Simulation summary

cattierite (CoS₂), (110) surface plane; r²SCAN+rVV10; specific surface energy 1.2 J m-2
CaV4CoInSi (space group Cmcm); r2SCAN; atomic volume 17 Å^3/atom
GaCo₂Ge (space group P6̄m2); r2SCAN; net spin moment 0.0 μB per atom
Ti₂SiN₄ (space group Pmma); r2SCAN; atomic volume 10 Å^3/atom
Mn6N (space group C2/m); PBEsol+DMFT at 600 K with a fixed double counting, paramagnetic; energy gap from paramagnetic DMFT 0.0 eV; maximum root-mean-square z component of the instantaneous local moment in DMFT 3.65 μ_B; long-lived local magnetic moment (DMFT) 3.46 μ_B
YV6S8 (space group P1); r2SCAN; net spin moment 0.0 μB per atom
NiCuF₈ (space group P2/c); r2SCAN; density 4.11 g/cm^3; signed distance to the hull of all other phases (positive above) 87 meV atom⁻¹; cohesive energy per atom 2.93 eV per atom
MoVS₄F (space group P1̄); r²SCAN+rVV10; density 3.87 g/cm^3; signed distance to the hull of all other phases (positive above) 105 meV atom⁻¹; cohesive energy per atom 4.71 eV per atom; density of states at the Fermi energy 0.08 per eV per atom
ZnTe (space group R3m), light: 520, lifetime: 1, gap: HSE06, bands: semilocal; a photovoltaic cell's simulation (drift-diffusion, with HSE06's gap and AMSET on r²SCAN's bands); PCE under a 520 nm laser 61.6 %; zero-bias spectral responsivity (SR) at a laser wavelength of 520 nm 408 mA/W; J–V curve fill factor at a laser wavelength of 520 nm 86 %
ZnCdS₂ (space group Pmc2₁); HSE06; net spin moment 0.0 μB per atom
Sn₂Au₂O₃ (space group Pmn2₁); r²SCAN+rVV10; net spin moment 0.0 μB per atom
TaTi₂S₅ (space group P3m1); r²SCAN+rVV10 (remark: the magnetic order is undecided); maximum local magnetic moment 0.61 μ_B; magnetisation μ0M 0.02 T; modulus of the electron spin polarization P(EF) 15 %; ferromagnetic stabilization energy relative to the lowest competing magnetic order -5 meV per magnetic atom